Computed values

MgO(100) slab with 11.4 HF per nm² adsorbed on its originally bare surface, removal of one surface atom as MgF2(g), 1.41 nm² surface cell / RPBE//r2SCAN+rVV10 (remark: not checked against measurements; a rebuilt layer, which a real surface needn't reach; an upper bound) / removal energy at the easiest site found, with any ligands taken from the surface 4.31 eV
initially clean InP(110) after adsorption of 10.9 F atoms per nm², removal of one surface atom as PF3(g), 1.47 nm² surface cell / rev-vdW-DF2//r2SCAN+rVV10 (remark: not checked against measurements; a rebuilt layer, which a real surface needn't reach; an upper bound) / removal energy at the easiest site found, with any ligands taken from the surface 1.23 eV
bare m-HfO2(001) in a rearranged geometry after 1:2 exchange of oxygen for fluorine at 8.5 O sites/nm², removal of one surface atom as HfF4(g), 1.05 nm² surface cell / HSE06//r2SCAN+rVV10 (remark: not checked against measurements; a rebuilt layer, which a real surface needn't reach; an upper bound) / removal energy at the easiest site found, with any ligands taken from the surface 2.20 eV
I-covered Al(111) at a coverage of 4.8 I atoms/nm², starting from the clean surface, removal of one surface atom as AlI(g), 0.83 nm² surface cell / r2SCAN+rVV10 (remark: not checked against measurements; an upper bound) / removal energy at the easiest site found, with any ligands taken from the surface 2.66 eV
AlN(10-10), with one OH on each top Al and one H on each top N, after adsorbing 8.6 HF per nm², removal of one surface atom as NH3(g), 0.93 nm² cell / HSE06//r2SCAN+rVV10 (remark: not checked against measurements; a rebuilt layer, which a real surface needn't reach; an upper bound; the starting surface has a lower form) / removal energy at the easiest site found, with any ligands taken from the surface 0.32 eV
Cl-covered Ni(111) at a coverage of 4.8 Cl atoms/nm², starting from the clean surface, removal of one surface atom as NiCl2(g), 0.62 nm² surface cell / RPBE//r2SCAN+rVV10 (remark: not checked against measurements; an upper bound; its electronic state is in doubt) / removal energy at the easiest site found, with any ligands taken from the surface 3.34 eV
O/Ge(100), coverage 3.1 O nm⁻², adsorbed on the clean p(2×2) buckled-dimer reconstruction, removal of one surface atom as Ge(g), 1.28 nm² surface cell / HSE06//r2SCAN+rVV10 (remark: not checked against measurements; a rebuilt layer, which a real surface needn't reach; an upper bound) / removal energy at the easiest site found, with any ligands taken from the surface 4.10 eV
OH-terminated a-Ta2O5 with 6.3 HF/nm² adsorbed (rearranged structure), removal of one surface atom as TaF5(g), 1.27 nm² surface cell / r2SCAN+rVV10 (remark: not checked against measurements; a rebuilt layer, which a real surface needn't reach; an upper bound; one patch of a glass that a learned potential made) / removal energy at the easiest site found, with any ligands taken from the surface 5.85 eV
H-capped Si0.5Ge0.5(100)-(2×1) (one H per dimer atom) after uptake of 1.6 HF per nm², removal of one surface atom as GeH2(g), 1.23 nm² surface cell / rev-vdW-DF2//r2SCAN+rVV10 (remark: not checked against measurements; a rebuilt layer, which a real surface needn't reach; an upper bound; one random arrangement of the alloy) / removal energy at the easiest site found, with any ligands taken from the surface 3.53 eV
H-terminated Si(100)-(2×1), one H per dimer atom, with 3.4 HF per nm² adsorbed, removal of one surface atom as SiF3(g), 1.18 nm² surface cell / RPBE//r2SCAN+rVV10 (remark: not checked against measurements; a rebuilt layer, which a real surface needn't reach; an upper bound) / removal energy at the easiest site found, with any ligands taken from the surface 2.56 eV
F/NiSi(010) (coverage 7.1 atoms nm⁻², clean starting surface, Pnma cell with b shortest), removal of one surface atom as NiF2(g), 1.13 nm² surface cell / RPBE//r2SCAN+rVV10 (remark: not checked against measurements; a rebuilt layer, which a real surface needn't reach; an upper bound; the starting surface has a lower form) / removal energy at the easiest site found, with any ligands taken from the surface 5.23 eV
initially bare CoSi2(111), ending in a Si-Co-Si trilayer, after adsorbing 3.6 H per nm², removal of one surface atom as SiH4(g), 1.10 nm² surface cell / rev-vdW-DF2//r2SCAN+rVV10 (remark: not checked against measurements; an upper bound) / removal energy at the easiest site found, with any ligands taken from the surface 3.79 eV